DFT results

1. clean (1̄11) face of HfO₂ in the monoclinic phase, surface Hf atom (bonded to 6 O, and to Cl of the adsorbate; 1.3 Å below the adsorbate-free surface's top heavy atom) beside intact adsorbed AlMe2Cl, surface coverage 0.76 nm⁻²: HSE06 ΔSCF on r2SCAN+rVV10 geometries (remark: its lab check passed, but had no case like this; its calibration, in a metal, may not carry over; less sure for a transition metal in a compound) core-level Hf 4f7/2 binding energy (from the vacuum level of the adsorbate-free surface, calibrated to one measured line) 21.69 eV